DFT results

[BEEF-vdW] BNi2Pd (Cmcm), Cl(B), 1 of 6 replaced: energy of substitution = 2.81 eV
[PBEsol+DMFT] CoTe (P4/nmm), sheet, 1 layer: maximum dynamically screened moment of a d shell in the paramagnetic state = 0.277 Bohr magnetons, maximum short-time (τ = 0) d-shell moment = 1.461 Bohr magnetons, quasiparticle mass enhancement = 1.388